Calculated properties

Task: estimate the optB86b-vdW on r²SCAN geometries result for Ti migration by the vacancy mechanism in Ti in P63/mmc (self-diffusion) (remark: not checked against measurements).
Answer: barrier to long-range 3D migration 0.55 eV

Task: estimate the PBE0-D3(BJ)//ωB97X-D3(BJ) result for the gas-phase dissociation Co(EtCp) → Co + EtCp (remark: not checked against measurements).
Answer: dissociation energy at 0 K 2.69 eV

Q: What does PBE0-D3(BJ) give for the gas-phase reaction TaI4 → TaI3 + I?
A: The Ta-I internuclear distance to the outgoing ligand in the undissociated reactant is 2.613 Å, the total Wiberg-Mayer bond order to the leaving ligand is 1.16, the compliance-based force constant of the bond that breaks is 195 N/m, the Bader fragment charge of the leaving ligand before dissociation is -0.43 e and the ΔE_elec for dissociation into unrelaxed fragments is 365 kJ/mol.

Q: What does r²SCAN+rVV10 give for the reaction SbH3(g) → SbH2* + H* (dissociative adsorption) at two neighbouring top atoms (bare Si and bare Si) on otherwise hydrogen-covered silicon (111) surface (1.15 nm² cell) (remark: this method missed its lab check on barriers; no saddle was found; the barrier from the intact adsorbed state is unknown)?
A: The activation energy from the start of the reaction path is 0.00 eV.

Q: What does transition-state theory on r²SCAN+rVV10 give for one Xe atom in glassy Si4O5N2 (at one cell's bottleneck, in a ring of 9 Si, 2 N and 7 O atoms, centred 1.84 Å from the nearest atom of the undisturbed glass, closest contact Xe to O 2.61 Å) (remark: not checked against measurements; a learned potential made the glass; uncertain by an order of magnitude or more; a real film may be far more permeable)?
A: The log10(P in mol/m/s/Pa) for the given cell, dilute-gas regime, 25 °C is -99.4, the log10(P in mol/m/s/Pa) for the given cell, dilute-gas regime, 200 °C is -68.1, the log10(P in mol/m/s/Pa) for the given cell, dilute-gas regime, 400 °C is -52.3 and the log10(P in mol/m/s/Pa) for the given cell, dilute-gas regime, 900 °C is -36.2.

Task: estimate the harmonic transition-state theory on optB88-vdW//rev-vdW-DF2 result for the surface step Al(CH3)3Cl* + Ti(CH3)Cl2* → Ti(CH3)2Cl2* + Al(CH3)2Cl* on the aluminum-terminated (110) face of Al3Ti (remark: the same calculation in rev-vdW-DF2 missed its lab check on barriers; the saddle is only one stage's, and another may be higher; DFT didn't follow the whole path).
Answer: log10 of the site-normalized forward rate constant in s⁻¹ at unit coverages, 200 °C 10.9, log10 of the site-normalized forward rate constant in s⁻¹ at unit coverages, 300 °C 11.1 and log10 of the site-normalized forward rate constant in s⁻¹ at unit coverages, 400 °C 11.2

Task: estimate the rev-vdW-DF2 result for loss of one H atom from adsorbed CH2NH to the surface, forming CHNH* and H*, on Si-terminated MoSi2(112) in the tetragonal phase.
Answer: breaking C-H bond distance at the TS 1.63 Å, rigid-slab imaginary frequency at the first-order saddle point, given as a positive number 849 cm^-1, Bader charge on the adsorbate in the transition state (net) -1.36 e and E_ZPE(TS) − E_ZPE(IS) -0.16 eV

Q: What does r²SCAN give for a Ga-on-Al substitution paired with interstitial O (Ga_{Al}–O_{i}) in alpha-alumina in R-3c (charge -2) (remark: such values missed their lab check)?
A: The O 1s binding energy shift relative to defect-free bulk in the initial-state approximation (single atom 3.7 Å from the defect centre) is -0.67 eV, the O 1s binding energy shift relative to defect-free bulk in the initial-state approximation (single atom 3.8 Å from the defect centre) is -1.13 eV, the initial-state O 1s core-level shift (CLS) in binding energy vs. pristine bulk, mean over 2 atoms 4.4 Å from the defect centre is -1.02 eV, the O 1s binding energy shift relative to defect-free bulk in the initial-state approximation (single atom 5.7 Å from the defect centre) is -1.09 eV and the O 1s binding energy shift relative to defect-free bulk in the initial-state approximation (single atom 5.9 Å from the defect centre) is -1.06 eV.

Q: What does r²SCAN+rVV10//rev-vdW-DF2 give for loss of one H atom from adsorbed SiH2F2 to the surface, forming SiHF2* and H*, on Si-terminated WSi2(112) in the tetragonal phase (remark: the same calculation in rev-vdW-DF2 missed its lab check)?
A: The forward barrier Ea,fwd, referenced to the adsorbed reactant is 0.30 eV and the saddle-point energy with respect to the gaseous reactant is 0.03 eV.

Q: What does r²SCAN give for one impact of a neutral 4 eV Xe atom on clean Pt(111) (incident at 45° from the normal, on a line that passes 0.97 Å from Pt at the top and 1.34 Å from Pt at the top, slab at 0 K, at the moment of the greatest force on the projectile) (remark: not checked against measurements; one trajectory, not a mean)?
A: The potential energy relative to the slab at rest and the projectile at infinity is 1.56 eV.

Q: What does HSE06 on r²SCAN+rVV10 geometries give for Li in place of Al at the 180° domain wall on (11-20) in wurtzite AlN (the armchair inversion boundary, charge -2, one defect per 107 Å² of wall, wall moving held flat) (remark: not checked against measurements; uncorrected for its images' field, which can attract the wall)?
A: The migration barrier for the domain-wall step through the defect, easier direction is 1.671 eV, the barrier to the wall stepping through the defect in the less favorable direction is 1.671 eV, the overall DW propagation barrier across the defect site (easier direction) is 2.139 eV and the overall DW propagation barrier across the defect site (harder direction) is 2.140 eV.

Q: What does transition-state theory on optB88-vdW//r²SCAN+rVV10 give for H2O adsorbed on a full inhibitor layer of methoxytrimethylsilane (bound by SiMe3(OMe) + H* → SiC3H9* + CH4O; 2.5 per nm²) on amorphous HfO2 surface with an OH density of 6.7 nm⁻² (1.19 nm² cell, gas at 10 Pa) (remark: r2SCAN+rVV10 missed its lab check on layers' densities and losses; one patch of a glass that a learned potential made)?
A: The log10 θ_mol,eq (fractional, non-reactive) at 250 °C is -3.7.